Compound, Symmetry, System, Functional, Remark, Result
orthorhombic La₂(SeO₃)₃, Pnma, native O interstitial, DD-RSH-CAM, further charges may be stable, charge-state transition level (2-/0) referenced to the VBM 4.15 eV; charge-state transition level (2-/0) under the CBM 2.41 eV
tetragonal Ba₃TiS₅, I4/mcm, native S interstitial, HSE06, -, charge-state transition level (+/2+) referenced to the VBM 0.18 eV; charge-state transition level (+/2+) under the CBM 2.03 eV; charge-state transition level (0/+) referenced to the VBM 0.23 eV; charge-state transition level (0/+) under the CBM 1.98 eV; charge-state transition level (2-/0) referenced to the VBM 1.99 eV; charge-state transition level (2-/0) under the CBM 0.22 eV
orthorhombic PbIBr, Pnma, Bi substituting for Pb, DD-RSH-CAM, further charges may be stable, charge-state transition level (-/+) referenced to the VBM 2.61 eV; charge-state transition level (-/+) under the CBM 1.02 eV; charge-state transition level (3-/-) referenced to the VBM 2.91 eV; charge-state transition level (3-/-) under the CBM 0.71 eV
orthorhombic BaCu₆Ge₂S₈, Pbcm, "vanadium substituting for Cu, atomic position 8e: 0.05, 0.0, 0.63", r²SCAN with HSE06 band edges, further charges may be stable, charge-state transition level (+/2+) referenced to the VBM 0.50 eV; charge-state transition level (+/2+) under the CBM 1.59 eV; charge-state transition level (-/+) referenced to the VBM 1.70 eV; charge-state transition level (-/+) under the CBM 0.39 eV; charge-state transition level (2-/-) referenced to the VBM 2.07 eV; charge-state transition level (2-/-) under the CBM 0.02 eV
orthorhombic AlTaO₄, Pbcn, native Ta interstitial, HSE06, further charges may be stable, charge-state transition level (3+/5+) referenced to the VBM 3.72 eV; charge-state transition level (3+/5+) under the CBM 1.24 eV; charge-state transition level (+/3+) referenced to the VBM 3.83 eV; charge-state transition level (+/3+) under the CBM 1.13 eV; charge-state transition level (0/+) referenced to the VBM 4.01 eV; charge-state transition level (0/+) under the CBM 0.95 eV
B8 MgTe, -, N substituting for Te, r²SCAN+rVV10 with HSE06 band edges, further charges may be stable, charge-state transition level (-/0) referenced to the VBM 0.28 eV; charge-state transition level (-/0) under the CBM 1.23 eV
monoclinic HfO₂, P2₁/c, pair made of Sr substituting for Hf and Si substituting for Hf, r2SCAN, the host may rearrange around Si_Hf–Sr_Hf(0), charge-state transition level (2-/0) referenced to the VBM 0.84 eV
Aurivillius-phase SrBi₂Ta₂O₉, Cmc2₁, Sr antisite on the Bi site, HSE06, further charges may be stable, charge-state transition level (-/3+) referenced to the VBM 1.06 eV; charge-state transition level (-/3+) under the CBM 2.72 eV
bromellite (BeO), -, pair made of an O vacancy and B substituting for Be, PBE0, B_Be–v_O(-3) can rearrange into a lower defect; B_Be–v_O(-5) can rearrange into a lower defect; B_Be–v_O(-5) is lower with its parts further apart; some electrons of B_Be–v_O(-5) may be the host's own; B_Be–v_O(-5) may not be converged; B_Be–v_O can rearrange into a lower defect, charge-state transition level (5-/3-) referenced to the VBM 9.66 eV
tetragonal SrMgSbF, P4/nmm, Sb vacancy, HSE06, -, charge-state transition level (+/2+) referenced to the VBM 0.21 eV; charge-state transition level (+/2+) under the CBM 1.47 eV; charge-state transition level (0/+) referenced to the VBM 1.51 eV; charge-state transition level (0/+) under the CBM 0.17 eV
zinc-blende GaAs, F-43m, Si on Ga's site next to Si on Ga's site, HSE06, at or just beyond a band edge in HSE06, charge-state transition level (+/2+) referenced to the VBM 1.43 eV; charge-state transition level (+/2+) under the CBM -0.08 eV
tetragonal LuTaO₄, I4₁/a, N substituting for O, HSE06, further charges may be stable, charge-state transition level (2+/3+) referenced to the VBM 0.96 eV; charge-state transition level (2+/3+) under the CBM 5.05 eV; charge-state transition level (-/2+) referenced to the VBM 1.97 eV; charge-state transition level (-/2+) under the CBM 4.04 eV